Rh₄SiSb₃ (Pm, #6); r2SCAN meta-GGA; elastic constant (C46): 3.3 GPa
La₆P₂SeS₃ (C2/m, #12); r²SCAN+rVV10; elastic constant (C11): 184 GPa; elastic constant (C12): 28.3 GPa; elastic constant (C13): 33.0 GPa; elastic constant (C22): 141 GPa; elastic constant (C23): 77.9 GPa; elastic constant (C33): 133 GPa